Computed values

DFT (PBE) run on Cs2PtCl6 in Fm-3m, Se substituting for Cl, 1 in 24 finished: net spin moment of the cell = 1 μB, largest spin moment on one atom = 0.441 μB
DFT (PBEsol) run on In2GaAlO6 in P-6m2, Zn substituting for Ga, 1 in 4 finished: net spin moment of the cell = 0.963 μB, largest spin moment on one atom = 0.136 μB
PBE+D3(BJ) run on GaSe in P-6m2, neutral H interstitial, 32-atom cell (remark: doubtful: the moment doesn't fit the electron count, so bands are partly filled on this k-mesh) finished: net spin moment of the cell = 0.562 μB, largest spin moment on one atom = 0.104 μB
vdW-DF-cx run on Hf3S5Se in #156, Sb incorporated on the S sublattice (site 5 of 5), substituted fraction x = 1/20 (remark: doubtful: the moment doesn't fit the electron count, so bands are partly filled on this k-mesh) finished: net spin moment of the cell = 0.556 μB, largest spin moment on one atom = 0.263 μB
r2SCAN meta-GGA run on ordered In0.25Ga0.75Se0.75S0.25 in #156, neutral interstitial H atom, simulation box of 32 atoms (remark: doubtful: the moment doesn't fit the electron count, so bands are partly filled on this k-mesh) finished: net spin moment of the cell = 0.558 μB, largest spin moment on one atom = 0.097 μB
TPSS run on AlN, Sn incorporated on the Al sublattice, substituted fraction x = 1/24 finished: net spin moment of the cell = 0.926 μB, largest spin moment on one atom = 0.156 μB
r2SCAN meta-GGA run on LaYTa2O8 in #3, W incorporated on the Ta sublattice (site 1 of 2), substituted fraction x = 1/4 finished: net spin moment of the cell = 1 μB, largest spin moment on one atom = 0.791 μB
DFT (PBE) run on HfZrO4 in P-4m2, Bi substituting for Hf, 12.5% Bi finished: net spin moment of the cell = 1 μB, largest spin moment on one atom = 0.212 μB
PBE+D3 run on In4AlAs5 in Cm, neutral In vacancy (site 2 of 4), 30-atom cell (remark: doubtful: the moment doesn't fit the electron count, so bands are partly filled on this k-mesh) finished: net spin moment of the cell = 0.568 μB, largest spin moment on one atom = 0.181 μB
r2SCAN meta-GGA run on In2AlN3 in #36, neutral vacant Al site, simulation box of 24 atoms finished: net spin moment of the cell = 3 μB, largest spin moment on one atom = 0.541 μB
DFT (PBEsol) run on stishovite (SiO2), neutral vacant Si site, simulation box of 48 atoms (remark: doubtful: the moment doesn't fit the electron count, so bands are partly filled on this k-mesh) finished: net spin moment of the cell = 2.919 μB, largest spin moment on one atom = 0.321 μB
vdW-DF run on Na2MoO4 in Fd-3m, neutral Mo vacancy, 28-atom cell finished: net spin moment of the cell = 6 μB, largest spin moment on one atom = 1.454 μB